When the (10-11) FeCo3Ni3 surface (space group R3) is calculated with r²SCAN, the E_surf is 2.67 J m-2.

We ran r2SCAN+rVV10 on the (100) surface of Sc3GaN (space group Pm-3m) and found that its E_surf is 1.66 J m-2.

We ran r²SCAN on the (100) AgSe2 surface (space group Pa-3) and found that its E_surf is 0.25 J m-2.

We ran r²SCAN on the (100) Zn8AlSi7Sb16 surface (space group I-4) and found that its E_surf is 0.63 J m-2.

When the (101) CaZn12 surface (space group I4/mmm) is calculated with r²SCAN, the E_surf is 0.92 J m-2.

When the (310) PaFeAl surface (space group C2/m) (without spin polarization) is calculated with r²SCAN, the E_surf is 1.60 J m-2.

We ran r2SCAN+rVV10 on the (0001) surface of BiTeCl (space group P63mc) and found that its E_surf is 0.16 J m-2.

We ran r²SCAN on the (151) Ca2Ga3 surface (space group Fdd2) and found that its E_surf is 0.90 J m-2.

We ran r²SCAN on the (113) ZrPd5Si surface (space group P4/mmm) and found that its E_surf is 1.74 J m-2.

We ran r2SCAN+rVV10 on the (011) Tl2MnCl4 surface (space group P2_1/m) and found that its E_surf is 0.17 J m-2.

We ran r2SCAN+rVV10 on the (210) double perovskite barium indium niobate surface and found that its E_surf is 1.53 J m-2.

We ran r2SCAN+rVV10 on the (10-1) boron carbide surface (space group Cm) (remark: may be polar) and found that its E_surf is 3.73 J m-2.

When the (20-21) IrZn15 surface (space group P-6m2) is calculated with r²SCAN, the E_surf is 0.94 J m-2.

When the (001) HfZr4O surface (space group C2/c) is calculated with r2SCAN+rVV10, the E_surf is 2.29 J m-2.

We ran r²SCAN on the (010) Nd3SbSe2 surface (space group Immm) and found that its E_surf is 0.52 J m-2.

When the (110) LuNiSi2 surface (space group Cmcm) (without spin polarization) is calculated with r²SCAN, the E_surf is 1.60 J m-2.

When the (010) surface of Hg7In32TcSe24 (space group P1) is calculated with r2SCAN+rVV10, the E_surf is 0.42 J m-2.

We ran r²SCAN on the (110) zinc metagermanate surface (space group Pnma) and found that its E_surf is 1.19 J m-2.

We ran r²SCAN on the (102) chalcopyrite copper gallium telluride surface (space group I-42d) and found that its E_surf is 0.40 J m-2.

When the (310) ScZr4N surface (space group C2/c) is calculated with r²SCAN, the E_surf is 1.80 J m-2.

When the (001) Hf2Ti3C4 surface (space group C2/m) is calculated with r²SCAN, the E_surf is 2.20 J m-2.

We ran r²SCAN on the (10-12) surface of Ta3SiC2 (space group P63/mmc) and found that its E_surf is 2.04 J m-2.

When the (211) surface of Zn8Te7S (space group F-43m) is calculated with r²SCAN (remark: may be polar), the E_surf is 0.55 J m-2.

We ran r²SCAN on the (11-1) Ba2Rh2Pb surface (space group C2/c) and found that its E_surf is 0.54 J m-2.

When the (110) Zr2Ni3Si4 surface (space group Cmce) (without spin polarization) is calculated with r²SCAN, the E_surf is 2.02 J m-2.

When the (100) TmCuS2 surface (space group Pnma) is calculated with r²SCAN, the E_surf is 0.67 J m-2.

When the (100) rock-salt hafnium nitride surface (space group Fm-3m) is calculated with r2SCAN+rVV10, the E_surf is 1.98 J m-2.

When the (111) HfZrO surface (space group P2_1/c) is calculated with r²SCAN, the E_surf is 2.05 J m-2.

We ran r²SCAN on the (0001) surface of D019 Fe3Sn (space group P63/mmc) and found that its E_surf is 1.50 J m-2.

We ran r²SCAN on the (112) MnNi7 surface (space group P4/mmm) and found that its E_surf is 2.09 J m-2.

We ran r²SCAN on the (411) surface of Ta5GaSn2 (space group I4/mcm) and found that its E_surf is 2.00 J m-2.

When the (20-21) Hf3Cu4Si2 surface (space group P-62m) is calculated with r²SCAN, the E_surf is 2.13 J m-2.